* an O vacancy with added N near the interface of amorphous Al2O3 on β-Ga2O3(-201), 0.7 Å into the amorphous Al2O3 from interface 2: r²SCAN (remark: one site in one model; a metastable level in HSE06; the glass itself may hold the carrier; the defect moves or rebonds away from this site; includes a wider rearrangement of the stack; the same calculation in HSE06 missed its lab check) transition level above valence band of β-Ga2O3 (+3/+2) 0.79 eV
* V_O–2H complex near the a-SiO2/β-Ga2O3(-201) interface, 1.0 Å from interface 1 on the β-Ga2O3 side: TASK (remark: one site in one model; the passivant doesn't stay bonded at the defect; a nearby site is lower; a lower state of another sort isn't counted; includes a wider rearrangement of the stack; its depth differs with its charge; the same calculation in HSE06 missed its lab check) transition level above valence band of β-Ga2O3 (+4/+2) 1.35 eV